Computed values

Compound, Symmetry, System, Method, E_form [eV]
Ba2CuAgAs2, No. 51, "neutral silver vacancy (V_Ag), under silver-rich conditions", r2SCAN+rVV10, 0.4
Rb6Cu3Mn2TaSe4S8, No. 70, "neutral copper vacancy (V_Cu), under copper-rich conditions", r2SCAN, 1.7
Fr3WAsSe3, No. 62, "neutral selenium vacancy (V_Se), under selenium-rich conditions", r2SCAN, 3.4
SrPdSe, Cmcm, "neutral Se vacancy, Se-rich", r2SCAN, 3.5
LuHfN2, No. 227, "neutral nitrogen vacancy (V_N), under nitrogen-rich conditions", r2SCAN, 4.4
Li2MgZr2N4, No. 166, "neutral nitrogen vacancy (V_N), under nitrogen-rich conditions", r2SCAN, 4.0
Y2Co3Si6, No. 164, "neutral cobalt vacancy (V_Co), under cobalt-rich conditions", r2SCAN, 2.0
MnCoRhSb, No. 129, "neutral cobalt vacancy (V_Co), under cobalt-rich conditions", r2SCAN, -0.1
Be2CdGe5As2Te2, No. 115, "neutral germanium vacancy (V_Ge), under germanium-rich conditions", r2SCAN+rVV10, 2.7
K2TaWO6, No. 225, "neutral oxygen vacancy (V_O), under oxygen-rich conditions", r2SCAN, 6.5
nickel(II) selenate (NiSeO4), No. 63, "neutral oxygen vacancy (V_O), under oxygen-rich conditions", r2SCAN+U, 1.0
CsAcTe2, P63/mmc, "neutral Te vacancy, Te-rich", r2SCAN+rVV10, 4.6
NaCa14B5N15, No. 83, "neutral nitrogen vacancy (V_N), under nitrogen-rich conditions", r2SCAN, 0.7
BeZnSi2As4, I-4, "neutral Zn vacancy, Zn-rich", r2SCAN, 2.8
YCdAsSe, P3m1, "neutral Se vacancy, Se-rich", r2SCAN+rVV10, 3.8
Ca2FeAlO6, No. 14, "neutral oxygen vacancy (V_O), under oxygen-rich conditions", r2SCAN, 1.7
Ag8HfNb7O24, No. 146, "neutral oxygen vacancy (V_O), under oxygen-rich conditions", r2SCAN, 0.5
Ba3BiO5, P21/c, "neutral Ba vacancy, Ba-rich", r2SCAN+rVV10, 5.1
Sr2CoScPO3, No. 129, "neutral oxygen vacancy (V_O), under oxygen-rich conditions", r2SCAN, 6.0
BeGaAlO4, Pnma, "neutral O vacancy, O-rich", r2SCAN, 6.3
CaAl2Te4, I422, "neutral Ca vacancy, Ca-rich", r2SCAN, 5.0
CrZr31O15N33, P1, "neutral N vacancy, N-rich", r2SCAN, 0.7
Mg5PdCd4Si10P20, No. 82, "neutral magnesium vacancy (V_Mg), under magnesium-rich conditions", r2SCAN, 2.2
double perovskite La2MgGeO6, -, "neutral oxygen vacancy (V_O), under oxygen-rich conditions", r2SCAN, 5.6